Computed values

orthorhombic CaIrSn2 [Cmcm]; anisotropic Eliashberg theory in PBEsol; T_c (aniso. Eliashberg) 0.0 K